Computed values

Compound	System	Theory	Remark	Result
the reaction MoH(Cp)* → MoH* + (Cp)* on Si-terminated Mo5Si3(110)	-	r2SCAN+rVV10//rev-vdW-DF2	the same calculation in rev-vdW-DF2 missed its lab check; the saddle has no imaginary mode on a rigid slab	forward activation barrier from the adsorbed reactant 2.90 eV
reaction Co(tmeda)Cl2* → Co(CH3N(CH3)CH2CHN(CH3)CH3)Cl2* + H* on Co(0001)	tmeda: tetramethylethylenediamine	RPBE//rev-vdW-DF2	a bond is so stretched that an adsorbate may be little more than its pieces; the barrier may be far too high, as the path may not begin at the reactant's lowest pose; it probably has a faster way to split; further bonds break past the saddle	forward activation barrier from the adsorbed reactant 3.27 eV
dissociation step *CH₂CCC → *CH₂C + *C2 on the (110) facet of CoSi₂ terminated by both Co and Si	-	optB88-vdW//rev-vdW-DF2	the same calculation in rev-vdW-DF2 missed its lab check; the barrier may be too low, as DFT didn't follow the whole path	forward activation barrier from the adsorbed reactant 1.60 eV
the reaction CHCHCCHCH* → CHCHCCH* + CH* on Ir(100)	-	r2SCAN+rVV10//rev-vdW-DF2	the same calculation in rev-vdW-DF2 missed its lab check	forward activation barrier from the adsorbed reactant 1.41 eV
the reaction Ta(N(CH3)2)2* → Ta(N(CH3)2)* + N(CH3)2* on Al-terminated Al3Ta(110) precovered with 17.2 Al per nm²	1.4 nm² cell	r2SCAN+rVV10//rev-vdW-DF2	the same calculation in rev-vdW-DF2 missed its lab check on clean surfaces' barriers; a lower path, on which other bonds change too, may exist	forward activation barrier from the adsorbed reactant 0.99 eV
Al(CH₃)₂I–Cl bond-breaking step Al(CH₃)₂ClI* → Al(CH₃)₂I* + Cl* on Al-terminated D023-ZrAl₃(110)	-	rev-vdW-DF2	this method missed its lab check	forward activation barrier from the adsorbed reactant 0.56 eV
the reaction Ru(EtCp)2* → Ru(EtCp)* + (EtCp)* on Al-terminated RuAl(100) precovered with 6.2 CH3 per nm²	1.61 nm² cell	RPBE//rev-vdW-DF2	only an estimate, as no saddle converged; the reactant is unbound in this method, so this means little	forward activation barrier from the adsorbed reactant 3.02 eV
elementary step Al(C₂H₅)₂F* + * → Al(C₂H₅)₂* + F* on NiAl(100) with Al termination	-	r2SCAN+rVV10//rev-vdW-DF2	the same calculation in rev-vdW-DF2 missed its lab check	forward activation barrier from the adsorbed reactant 0.53 eV; ETS − E(gas-phase reactant) -1.91 eV
reaction Ni(CH2CHCH2)(Cp)* → Ni(CH2CCH2)(Cp)* + H* on Ni-terminated δ-Ni2Si(100) (axes b < a < c) precovered with 7.6 H per nm²	1.05 nm² cell	RPBE//rev-vdW-DF2	the layer rearranges into a higher form than its reference, and a lower one may exist; an adsorbate's ring lies on the surface, and has nearly left its metal; the surface itself rearranges; only an estimate, as no saddle converged; the reactant is unbound in this method, so this means little	forward activation barrier from the adsorbed reactant 1.03 eV
MoCl₄* → MoCl₃* + Cl* on I-precovered, Si-terminated tetragonal MoSi₂(112) (5.6 I/nm²)	1.24 nm² cell	rev-vdW-DF2	this method missed its lab check on clean surfaces' barriers; the surface itself rearranges; the layer rearranges into a higher form than its reference, and a lower one may exist; the barrier may be too high, as the path starts above the reactants' lowest state; the saddle has no imaginary mode on a rigid slab; the search may have missed a lower arrangement of the layer	forward activation barrier from the adsorbed reactant 0.68 eV
elementary step CH₂NCH₂* + * → CH₂NCH* + H* on Ni₂Al₃(101̄1) with Al termination	-	RPBE//rev-vdW-DF2	-	forward activation barrier from the adsorbed reactant 0.83 eV
RuOF₄* → RuOF₃* + F* on Ru(0001) precovered with 11.8 F/nm²	1.02 nm² cell	r2SCAN+rVV10//rev-vdW-DF2	the same calculation in rev-vdW-DF2 missed its lab check on clean surfaces' barriers	forward activation barrier from the adsorbed reactant 0.35 eV; ETS − E(gas-phase reactant) -0.01 eV
reaction Sc(CH3)Cp2* → ScCp2* + CH3* on Al/Sc-terminated Al3Sc(111)	-	rev-vdW-DF2	this method missed its lab check; an adsorbate's ring lies on the surface, and has nearly left its metal	forward activation barrier from the adsorbed reactant 0.25 eV
reaction AlCl3* → AlCl2* + Cl* on Al-terminated θ-CuAl2(001) precovered with 1.1 iPr-amd per nm²	1.83 nm² cell, iPr-amd: N,N'-diisopropylacetamidinate	rev-vdW-DF2	this method missed its lab check on clean surfaces' barriers	forward activation barrier from the adsorbed reactant 0.27 eV; ETS − E(gas-phase reactant) -1.75 eV
CHCCHCHO* → CHCHCCH* + O* on Rh(100)	-	optB88-vdW//rev-vdW-DF2	the same calculation in rev-vdW-DF2 missed its lab check	forward activation barrier from the adsorbed reactant 1.09 eV
decomposition of chemisorbed or physisorbed SiI₃N(CH₃)₂ to surface-bound SiI₂N(CH₃)₂ and I on Si/Ti-terminated Ti₅Si₃(0001)	-	optB88-vdW//rev-vdW-DF2	the same calculation in rev-vdW-DF2 missed its lab check; the program warned about an electronic state; it probably has a faster way to split; the saddle is mainly another motion than the bond's breaking	forward activation barrier from the adsorbed reactant 0.05 eV; ETS − E(gas-phase reactant) -1.99 eV
the reaction Co(CH2CHCH2)(CO)3* → Co(CH2CHCH2)(CO)2* + CO* on Co/Si-terminated CoSi(100) precovered with 5.1 CH3 per nm²	1.56 nm² cell	RPBE//rev-vdW-DF2	the reactant is unbound in this method, so this means little	forward activation barrier from the adsorbed reactant 0.47 eV
breakup of surface-bound SiBrCl into an adsorbed SiCl fragment and one bromine adatom on the scandium/silicon-terminated (010) face of ScSi (c the shortest axis, b the longest)	-	rev-vdW-DF2	this method missed its lab check; the saddle is mainly another motion than the bond's breaking	forward activation barrier from the adsorbed reactant 0.00 eV
loss of one Cl atom from adsorbed MoOCl₃ to the Mo(110) surface, leaving MoOCl₂* and Cl*, at a hydrogen precoverage of 10.7 atoms per nm²	1.12 nm² cell	optB88-vdW//rev-vdW-DF2	the same calculation in rev-vdW-DF2 missed its lab check on clean surfaces' barriers; it may split as it lands; the barrier may be too low, as DFT didn't follow the whole path	forward activation barrier from the adsorbed reactant 0.24 eV
dissociation of adsorbed Ni(PF₃)₄ into adsorbed Ni(PF₃)₃ and PF₃ on Ni/Si-terminated NiSi(010) (lattice parameters b < a < c)	-	optB88-vdW//rev-vdW-DF2	the same calculation in rev-vdW-DF2 missed its lab check; the surface itself rearranges; only an estimate, as no saddle converged	forward activation barrier from the adsorbed reactant 1.42 eV; ETS − E(gas-phase reactant) 0.85 eV
the reaction Pt(CH3C(O)CHC(CH2)O)(acac)* → Pt(acac)* + CH3C(O)CHC(CH2)O* on Pt(111)	acac: acetylacetonate	RPBE//rev-vdW-DF2	DFT didn't follow the whole path; the saddle is mainly another motion than the bond's breaking	forward activation barrier from the adsorbed reactant 0.61 eV
hydrogen transfer to the surface (Si₃H₈* → SiH₃SiH₂SiH₂* + H*) on tetragonal WSi₂(112) with Si termination and an initial Si adatom density of 9.6 nm⁻²	1.24 nm² cell	RPBE//rev-vdW-DF2	the reactant is unbound in this method, so this means little	forward activation barrier from the adsorbed reactant 0.47 eV
CH₃O* dissociation to CH₃* + O* over Si-terminated HfSi(210) (lattice constants b < c < a)	-	r2SCAN+rVV10//rev-vdW-DF2	the same calculation in rev-vdW-DF2 missed its lab check; a structure isn't fully relaxed	forward activation barrier from the adsorbed reactant 1.29 eV
the reaction RhCl(CO)2* → RhCl(CO)* + CO* on Al/Rh-terminated RhAl(110) precovered with 5.9 CH3 per nm²	1.01 nm² cell	RPBE//rev-vdW-DF2	it may split as it lands	forward activation barrier from the adsorbed reactant 0.37 eV